Computed values

Compound & Space group & Functional & Net moment [μB/atom] \\
\hline
LaO & P$\bar{3}$m1 & r²SCAN+rVV10 & 0.00 \\